First-principles data

Nb2O5 [C2] | r²SCAN | net magnetic moment μ: 0.00 Bohr magnetons per atom
Sn2O3 [#148] | HSE | net magnetic moment μ: 0.00 Bohr magnetons per atom
CaMgZnAs2 [#156] | r²SCAN | net magnetic moment μ: 0.00 Bohr magnetons per atom
Bi2FeO6 [#136] | r²SCAN | net magnetic moment μ: 0.00 Bohr magnetons per atom
Ti4CuO2 [C2/m] | r²SCAN | net magnetic moment μ: 0.00 Bohr magnetons per atom
Sc5Pt2 [#15] | r²SCAN | net magnetic moment μ: 0.00 Bohr magnetons per atom
La2CoGaO6 [#12] | r²SCAN+rVV10 | net magnetic moment μ: 0.00 Bohr magnetons per atom
huntite-type YGa3(BO3)4 | r²SCAN+rVV10 | net magnetic moment μ: 0.00 Bohr magnetons per atom